Computed values

Compound, Symmetry, Case, Functional, Remark, ΔE relative to the R3m configuration [meV/atom]
ordered Na0.75Li0.25Br0.25Cl0.75, Ima2, -, PBE, -, 0.771
Bi3Sb5, Cm, ordered Cm structure with 58% unlike-atom pairs, PBE, -, 4.545
Sr2SeSO2, Cm, -, PBEsol, "doubtful: the cells may differ in a second way, such as a distortion that only some of them made, so their differences needn't come from the stated change", -18.96
CuAu-ordered GaAlAs2, P-4m2, -, PBE, doubtful: it includes the strain energy of another functional's geometry, 0.844
Al2NP, P-4m2, ordered Pm structure with 67% unlike-atom pairs, PBE, doubtful: it includes the strain energy of another functional's geometry, -52.76
ordered Ga0.5Al0.5P, P-4m2, -, LDA, doubtful: it includes the strain energy of another functional's geometry, 0.644
RbK3SeTe4, Ima2, -, PBE, -, -0.876
GaB3SbAs3, Ima2, ordered Cm structure with 42% unlike-atom pairs, PBE, doubtful: it includes the strain energy of another functional's geometry, 9.447
ordered Ga0.5Al0.5N, F-43m, -, PBEsol, -, 0.013
ordered GaAs0.5Sb0.5, Ima2, -, revPBE+D3(BJ), doubtful: it includes the strain energy of another functional's geometry, -2.478
Al2CO, P-4m2, -, HSEsol, doubtful: it includes the strain energy of another functional's geometry, -189.6
ordered Ga0.25Al0.75As0.75Sb0.25, Ima2, -, vdW-DF-cx, doubtful: it includes the strain energy of another functional's geometry, 2.843